DFT results

According to r²SCAN+rVV10, the (10-1) surface of KYGeS4 [P21, No. 4] (top layer Y, then S, from the bulk band edges) has a CBM depth below vacuum of 2.80 eV.
According to hybrid DFT (HSE06), a Si vacancy in 6H-SiC [P63mc, No. 186] (2b position, fractional coordinates 1/3, 2/3, 0.17) has a PL band width W(300 K) for electron capture by the +2 state of 0.43 eV.
According to hybrid DFT (HSE06), a Si substitutional on Ga complexed with a N substitutional on O in β-Ga2O3 (remark: the host may rearrange around N_O–Si_Ga(+6); N_O–Si_Ga(+6) may not be converged; N_O–Si_Ga(+5) is lower with its parts further apart; N_O–Si_Ga(+5) has rearranged away from the named sites; the host may rearrange around N_O–Si_Ga(+5); N_O–Si_Ga(+5) may not be converged) has a (+5/+6) thermodynamic transition level above the valence band edge of 0.50 eV and a (+5/+6) thermodynamic transition level below the conduction band edge of 3.68 eV.
At the r²SCAN with HSE06 band edges level, a H interstitial defect in Sr2ScGaS5 [Cmc21, No. 36] (Δμ at the growth limit of lowest defect ΔH_f) shows a ΔH_f (E_F = E_VBM + E_g/2) of 1.20 eV.
At the DFT (r2SCAN) level, the (110) surface of rutile TiO2 (top layer O, then Ti2O2) shows a depth of empty surface states below the conduction band minimum of 0.15 eV and a half the trace of the surface stress tensor (tensile positive) of 1.2 N/m.
According to r²SCAN+rVV10 with HSE06 band edges, a native Se interstitial in BaGa2Se4 [Cccm, No. 66] (Δμ at the growth limit of lowest defect ΔH_f) has a formation energy in the +2 charge state with the Fermi level at the valence band maximum of -0.97 eV, a formation energy in the +1 charge state with the Fermi level at the valence band maximum of 0.33 eV, a formation energy in the 0 charge state with the Fermi level at the valence band maximum of 0.85 eV, a formation energy in the -1 charge state with the Fermi level at the valence band maximum of 3.33 eV and a formation energy in the -2 charge state with the Fermi level at the valence band maximum of 6.30 eV.
At the DFT (r2SCAN) level, the (001) surface of GeV4S8 [I-4m2, No. 119] (top layer 4 S, then 2 V) shows a m_loc of the uppermost V sites of 1.07 μ_B.
At the DFT (r2SCAN) level, the (100) surface of MoN [Pnma, No. 62] (top layer N, then 2 Mo) shows a half the trace of the surface stress tensor (tensile positive) of -0.8 N/m.
According to r²SCAN+rVV10 with HSE06 band edges, Se vacancy in GeSb4Se7 [P-3m1] (site 2d at 1/3 2/3 0.65, in the growth that favours it most) (remark: further charges may be stable) has a formation energy in the +2 charge state with the Fermi level at the valence band maximum of 0.62 eV and a formation energy in the 0 charge state with the Fermi level at the valence band maximum of 1.12 eV.
According to hybrid DFT (HSE06), a C substitutional on P in InP (remark: shallow levels aren't counted) has an only stable defect charge of -1 e.
According to r²SCAN+rVV10 with HSE06 band edges, V on Hg's site in HgBeTe2 [I-42d] (remark: further charges may be stable) has a number of unpaired electrons in the +1 charge state of 2, a number of unpaired electrons in the 0 charge state of 3 and a number of unpaired electrons in the -1 charge state of 4.
According to DFT (r2SCAN), the (100) surface of ZnHfN2 [I41/amd, No. 141] (top layer ZnHfN2, then ZnHfN2) has an outward shift δz of outer Zn atoms with respect to mid-slab of -0.08 Å, an outward shift δz of outer Hf atoms with respect to mid-slab of -0.12 Å and an outward shift δz of outer N atoms with respect to mid-slab of -0.02 Å.
According to DFT (r2SCAN), the (010) surface of Sr3Al4O9 [P-1, No. 2] (top layer O, then Al, from the bulk band edges) has an IP of 6.62 eV.
At the DFT (r2SCAN) level, the (100) surface of Bi12SnO20 [I23, No. 197] (top layer 2 O, then 2 O and 4 Bi, from the bulk band edges) shows an IP of 4.82 eV.
According to r²SCAN with HSE06 band edges, a native O interstitial in Ba2Bi2O7 [Imma, No. 74] has a number of unpaired electrons in the +2 charge state of 0.00, a number of unpaired electrons in the +1 charge state of 1 and a number of unpaired electrons in the 0 charge state of 0.00.
At the DFT (r2SCAN) level, the (0001) surface of Ba6PdAg [P-31c, No. 163] (top layer a half-occupied layer of Ag, then 3 Ba) shows a specific surface energy of 0.36 J/m².
At the r²SCAN+rVV10 with HSE06 band edges level, an I substitutional on Te in BaSc2Te4 [Pnma, No. 62] (4c position, (x, y, z) = (0.3, 0.25, 0.85), growth chemical potentials minimizing the defect's E_form) shows a formation energy in the +1 charge state with the Fermi level at the valence band maximum of -0.40 eV and a formation energy in the 0 charge state with the Fermi level at the valence band maximum of 0.62 eV.
At the DFT (r2SCAN) level, the (110) surface of σ-Nb2Al (top layer Nb6Al2, then 2 Al) shows an electron work function of 4.07 eV.
According to DFT (r2SCAN), migration of the Hf interstitial in Ge (q=+2, unpaired electrons: 2) has an E_m (3D) of 1.54 eV.
According to r²SCAN+rVV10, a self-trapped hole (STH) in Bi3GaS6 [Cmc21, No. 36] has a polaron binding energy of 0.10 eV, an E_t − E_v of 0.50 eV and a distortion energy E_dist of 0.40 eV.
At the r²SCAN with HSE06 band edges level, a Si vacancy in paracelsian-type SrGa2Si2O8 (4e (0.45, 0.7, 0.06), under optimal growth conditions for forming this defect) shows a formation energy in the +2 charge state with the Fermi level at the valence band maximum of 3.43 eV, a formation energy in the +1 charge state with the Fermi level at the valence band maximum of 4.16 eV, a formation energy in the 0 charge state with the Fermi level at the valence band maximum of 6.11 eV, a formation energy in the -1 charge state with the Fermi level at the valence band maximum of 9.07 eV, a formation energy in the -2 charge state with the Fermi level at the valence band maximum of 12.39 eV and a formation energy in the -3 charge state with the Fermi level at the valence band maximum of 16.34 eV.
According to DFT (r2SCAN), Ag6BiF12 [P-1, No. 2] has a magnetic moment of 0.00 Bohr magnetons per atom.
At the r²SCAN with HSE06 band edges level, an O vacancy in Al2Si2O7 [C2/m, No. 12] (2c position, (x, y, z) = (0, 0, 0.5), growth chemical potentials minimizing the defect's E_form) (remark: further charges may be stable; The perfect crystal gains by a distortion that a defect or a carrier set off in another calculation, so it is probably unstable at 0 K, and these numbers are for the undistorted form; Its formation energy is below zero at every Fermi level, so either the crystal takes up this defect in bulk, or a competing phase that would limit it isn't listed) shows a ΔH_f (E_F = E_VBM + E_g/2) of -0.78 eV.
According to DFT (r2SCAN), the (110) surface of CdSiAsP [I212121] (ending in As over CdSi, from the bulk band edges) has an IP of 5.34 eV.
According to r²SCAN with HSE06 band edges, Sc on Al's site in ScAlO3 perovskite [Pnma] has a number of unpaired electrons in the 0 charge state of 0.00, a number of unpaired electrons in the -1 charge state of 1 and a number of unpaired electrons in the -2 charge state of 2.
At the DFT (r2SCAN) level, the (100) surface of ordered Zr0.5Ti0.5NiCuAl [P-4m2, No. 115] (top layer ZrNiCuAl, then TiNiCuAl) shows an electron work function of 3.89 eV.
At the DFT (r2SCAN) level, the (001) surface of Hf5TiN6 [C2/m] (ending in half a plane of Hf2Ti over 3 N) shows a specific surface energy of 2.85 J/m².
At the DFT (r2SCAN) level, the (110) surface of ordered CuGaSe1.5S0.5 [C2, No. 5] (top layer Cu, then Se, from the bulk band edges) shows a CBM depth below vacuum of 4.32 eV.
At the DFT (r2SCAN) level, diffusion of O-site S via O vacancies in rhombohedral LiTaO3 (q=+2) (remark: The lowest form's or the saddle's largest moves, in the smaller cell and then in HSE06, add up to over 0.8 Å, so HSE06's value is less sure) shows an E_m in the (0 0 1) plane of 1.71 eV and an upper-bound estimate of the three-dimensional migration energy barrier of 1.85 eV.
According to DFT (r2SCAN), the (001) surface of Dy2NiSn6 [Cmmm, No. 65] (top layer Dy2Sn2, then NiSn4 and, on the other side, top layer NiSn4, then Dy2Sn2) has a mean specific surface energy of 1.08 J/m² and a mean surface stress (f_xx + f_yy)/2 (tension positive) of 1.0 N/m.
At the DFT (r2SCAN) level, a single arsenic impurity atom in Nb5Ge3 [I4/mcm, No. 140] (remark: it replaces Ge; with a chemical potential of -1.01 eV for the replaced atom) shows an impurity solution energy relative to its pure element of -1.32 eV.
According to r²SCAN with HSE06 band edges, a Tm-on-Rb antisite in RbTmO2 [R-3m, No. 166] (remark: further charges may be stable) has an emission bandwidth at 300 K for hole capture by a center of charge +1 of 0.66 eV.